{"compound": "wurtzite AlN", "space_group": "P63mc", "system": "Tc on Al's site, charge +1, spin 1/2, about Cs symmetry, nucleus: Al with 4 N at 1.89 to 1.91 Å, 3.22 Å from the atom with the most spin", "method": "hybrid DFT (HSE06)", "remark": "the isotropic part lacks core polarization", "isotropic hyperfine parameter a for ²⁷Al [MHz]": 11.0, "axial part b of the aluminum-27 hyperfine interaction (A∥ = A_iso + 2b) [MHz]": 1.69}
{"compound": "α-Al2O3", "space_group": "R-3c, No. 167", "system": "Mg(Al)-C(O), charge 0, spin 1/2, about C1 symmetry, nucleus: Al with 5 O at 1.85 to 1.98 Å and 1 C at 2.05 Å, 2.05 Å from the atom with the most spin", "method": "DD-PBE0 on HSE06 geometries", "remark": "the isotropic part lacks core polarization", "isotropic hyperfine parameter a for ²⁷Al [MHz]": 48.8, "axial part b of the aluminum-27 hyperfine interaction (A∥ = A_iso + 2b) [MHz]": 7.40}